We ran PBEsol on Ga3AlSb4 (Amm2) (at 1.5 GPa) and found that its electron band mass is 0.03 mₑ.
We ran PBEsol on Mg4GeBr4 (P-43m, No. 215) and found that its electron band mass is 0.10 mₑ.
In experiments on unstrained SnO2 (P42/mnm), the electron mass is 0.3 m_e (density-of-states). When cassiterite (SnO2) (+2% biaxial strain in the (001) plane, other dimensions held) is calculated with GLLB-SC, the electron band mass is 0.22 mₑ.
We ran r2SCAN on KLiH2S2 (P-4m2, No. 115) and found that its electron band mass is 0.50 mₑ.
When SnWO5 (Cc, No. 9) is calculated with MS2, the electron band mass is 1.33 mₑ.
We ran r2SCAN on HgSiCS (P3m1) (remark: doubtful) and found that its electron band mass is 0.28 mₑ.
When Ba3SrO4 (Pm-3m, No. 221) (+3% uniaxial strain along [001]) is calculated with optB88-vdW, the electron band mass is 0.49 mₑ.
We ran PBEsol on argutite (GeO2) (+1% uniaxial strain along [001]) and found that its electron band mass is 0.23 mₑ.
When Pb3Zr2O7 (I4/mmm) is calculated with revPBE, the electron band mass is 0.43 mₑ.
When SnS2 (I-42d, No. 122) is calculated with LDA, the electron band mass is 0.21 mₑ.
When ScYAl2O6 (Imm2, No. 44) is calculated with PBEsol, the electron band mass is 1.40 mₑ.
When PbHfO3 (I4/m) is calculated with PBEsol, the electron band mass is 0.38 mₑ.